* AgMn4O8 (space group I4/m): r²SCAN+U 4d orbital population per Ag atom (occupied states) 9.8, Ag 4d-band center vs. E$_{F}$ (occupied states) -3.15 eV, 3d orbital population per Mn atom (occupied states) 4.8, Mn 3d-band center vs. E$_{F}$ (occupied states) -5.29 eV, 2p orbital population per O atom (occupied states) 5.0, O 2p-band center vs. E$_{F}$ (occupied states) -4.68 eV
* LaNiPdSb2 (space group P4/nmm): DFT (r2SCAN) 4d orbital population per Pd atom (occupied states) 9.3, Pd 4d-band center vs. E$_{F}$ (occupied states) -3.69 eV, 5s orbital population per Sb atom (occupied states) 1.6, Sb 5s-band center vs. E$_{F}$ (occupied states) -9.95 eV, 5p orbital population per Sb atom (occupied states) 3.5, Sb 5p-band center vs. E$_{F}$ (occupied states) -3.69 eV